A film, in (100) orientation, of SrMnRhGe2 (about 8 Å thick, with Cu for the outermost Mn) was studied in hybrid DFT (HSE06) (remark: doubtful), where its vacuum work function equals 3.49 eV. The (110) surface of IrCoCuAl [F-43m] (6.2 Å film) was studied in hybrid DFT (HSE06), where its vacuum work function equals 4.78 eV. Within r2SCAN+SOC, the (110) surface of CuZnBi [F-43m] (8.7 Å film) is found to have a vacuum work function of 3.75 eV. Within SCAN+rVV10, the (110) TiMoSn surface [I4/mmm] (8.9 Å film) is found to have a vacuum work function of 4.57 eV. A film, in (100) orientation, of Sr2Pd2Bi3 (about 11 Å thick (on the ordered crystal's own axes), with Sb for the outermost Bi) was studied in vdW-DF-cx (remark: doubtful), where its vacuum work function equals 3.25 eV. the (10-10) Sc3Zn4Si2 surface [P-62m] (22.2 Å film) was studied in hybrid DFT (HSE06), where its vacuum work function equals 3.38 eV. Within DFT-PBEsol, the (11-20) Ta2NbSiC4 surface [P3m1] (4.9 Å film) is found to have a vacuum work function of 4.27 eV. the (001) layered perovskite Sr2RuO4 surface [I4/mmm] (6.3 Å film) was studied in vdW-DF-cx, where its vacuum work function equals 2.22 eV. Within rev-vdW-DF2, the (11-20) ScAl2Si2 surface [P-3m1] (10.3 Å film) is found to have a vacuum work function of 4.30 eV. Within r2SCAN+rVV10, a nanosheet of Mo2VSe6 [Cm] (2 layers) is found to have a vacuum work function of 5.45 eV. Within DFT-PBEsol, the (10-10) Fe3Sn surface [P63/mmc] (9.3 Å film) is found to have a vacuum work function of 4.63 eV. Within DFT-PBEsol, a film, in (110) orientation, of TiRuRhZn (about 9 Å thick, with Ir for the outermost Rh) is found to have a vacuum work function of 4.81 eV. the (100) TiTa surface [P4/nmm] (8.2 Å film) was studied in SG4, where its vacuum work function equals 3.51 eV. Within DFT (r2SCAN), the (001) Ti2Sn surface [Cmcm] (6.6 Å film) is found to have a vacuum work function of 4.18 eV. Within hybrid DFT (HSE06), the (110) InNiSb surface [F-43m] (8.7 Å film) is found to have a vacuum work function of 4.43 eV. the (001) CrNi4 surface [I4/m] (5.2 Å film) was studied in v2-sregTM, where its vacuum work function equals 4.74 eV.